Rh2SnS3 (P-3m1) by r2SCAN => imaginary part of the dielectric constant due to interband transitions at 3 eV 14, imaginary part of the dielectric constant due to interband transitions at 5 eV 7.7
ScHfPTe (R3m) by r2SCAN => imaginary part of the dielectric constant due to interband transitions at 0.5 eV 75, imaginary part of the dielectric constant due to interband transitions at 0.75 eV 38, imaginary part of the dielectric constant due to interband transitions at 1 eV 27, imaginary part of the dielectric constant due to interband transitions at 1.25 eV 21, imaginary part of the dielectric constant due to interband transitions at 1.5 eV 17, imaginary part of the dielectric constant due to interband transitions at 2 eV 11
Zr4Cu2S (C2/m) by r2SCAN => imaginary part of the dielectric constant due to interband transitions at 0.5 eV 72, imaginary part of the dielectric constant due to interband transitions at 0.75 eV 45, imaginary part of the dielectric constant due to interband transitions at 1 eV 38, imaginary part of the dielectric constant due to interband transitions at 1.25 eV 27, imaginary part of the dielectric constant due to interband transitions at 1.5 eV 23, imaginary part of the dielectric constant due to interband transitions at 2 eV 16
VCrRuAl (F-43m) by r2SCAN => imaginary part of the dielectric constant due to interband transitions at 0.5 eV 41, imaginary part of the dielectric constant due to interband transitions at 0.75 eV 16, imaginary part of the dielectric constant due to interband transitions at 1 eV 12, imaginary part of the dielectric constant due to interband transitions at 1.25 eV 16, imaginary part of the dielectric constant due to interband transitions at 1.5 eV 25, imaginary part of the dielectric constant due to interband transitions at 2 eV 21
YZrTaN3 (P2_1/m) by r2SCAN => imaginary part of the dielectric constant due to interband transitions at 3 eV 7.3, imaginary part of the dielectric constant due to interband transitions at 5 eV 7.4
Hf2ZrRh4Si4 (Immm) by r2SCAN => imaginary part of the dielectric constant due to interband transitions at 3 eV 14, imaginary part of the dielectric constant due to interband transitions at 5 eV 8.7
La4Ir2Pt (I-42d) by r2SCAN => imaginary part of the dielectric constant due to interband transitions at 0.5 eV 76, imaginary part of the dielectric constant due to interband transitions at 0.75 eV 50, imaginary part of the dielectric constant due to interband transitions at 1 eV 39, imaginary part of the dielectric constant due to interband transitions at 1.25 eV 35, imaginary part of the dielectric constant due to interband transitions at 1.5 eV 25, imaginary part of the dielectric constant due to interband transitions at 2 eV 12
Pd8Ga2Al (Immm) by r2SCAN => imaginary part of the dielectric constant due to interband transitions at 3 eV 10, imaginary part of the dielectric constant due to interband transitions at 5 eV 5.0
Mg5InSn3 (P6_3/mcm) by r2SCAN => imaginary part of the dielectric constant due to interband transitions at 3 eV 11, imaginary part of the dielectric constant due to interband transitions at 5 eV 2.1
CaCu4P3 (P4/mmm) by r2SCAN => imaginary part of the dielectric constant due to interband transitions at 0.5 eV 33, imaginary part of the dielectric constant due to interband transitions at 0.75 eV 14, imaginary part of the dielectric constant due to interband transitions at 1 eV 7.3, imaginary part of the dielectric constant due to interband transitions at 1.25 eV 4.1, imaginary part of the dielectric constant due to interband transitions at 1.5 eV 5.9, imaginary part of the dielectric constant due to interband transitions at 2 eV 8.0
LaIr2SnP (P4/nmm) by r2SCAN => imaginary part of the dielectric constant due to interband transitions at 3 eV 15, imaginary part of the dielectric constant due to interband transitions at 5 eV 10
C15 CaPt2 (Fd-3m) by r2SCAN => imaginary part of the dielectric constant due to interband transitions at 3 eV 11, imaginary part of the dielectric constant due to interband transitions at 5 eV 5.0